DFT-r2SCAN predicts that an additional F atom in a-Ta75Si25 (single cell, lowest-energy site, Ta neighbors at 2.09, 2.17, 2.21 and 2.22 Å, no ZPE) (remark: not checked against measurements; a learned potential made the glass) has a solution energy at the most stable site (per atom, from F2 gas) of -2.34 eV.

r2SCAN+rVV10 predicts that the band of the symmetric stretch of H bonded to Mo and Si (mixed with the antisymmetric stretch of H bonded to Mo and Si; one mode per cell) at the reacting site before the step SiH2* → SiH* + H* (earlier: SiH4 dissociates at its bond to H, then the fragment gives H to the face) on pristine Mo(110) slab (1.1 nm² per periodic cell) (remark: such values missed their lab check in r2SCAN+rVV10) has a harmonic wavenumber of 1568 cm-1 and a harmonic wavenumber with D in place of H of 1114 cm-1.

DFT-r2SCAN predicts that an SnS-type monolayer of PbSnSeTe (Sn and Te above, Pb and Se below) (relaxed from a polar start) (remark: not checked against measurements) has a calculated band gap of 0.95 eV.

PBEsol ΔSCF on r2SCAN geometries predicts that a Sn–Zn defect pair (Sn_In–Zn_Ga) in CuAu-type In0.5Ga0.5As (In and Ga in alternate (001) planes (the real alloy is mostly random), charge 0, atom: As with 1 Ga at 2.48 Å, 1 Zn at 2.51 Å, 1 Sn at 2.60 Å and 1 In at 2.63 Å, 2.5 Å from the defect) (remark: such values missed their lab check; one k-point can split like atoms by about 0.3 eV) has a core-level As 3d binding-energy shift (relative to the perfect crystal) of 0.08 eV.